At the PBEsol level, TiHfPb2O6 [P4/mmm, #123] (P4/mmm site ordering, fraction of unlike pairs = 33%) shows a ΔE relative to the Fm-3m configuration of 15.64 meV/atom.
According to HSE06, SnCo2Sc [Pm-3m, #221] (remark: doubtful: it includes the strain energy of another functional's geometry) has a ΔE relative to the Fm-3m configuration of 140.0 meV/atom.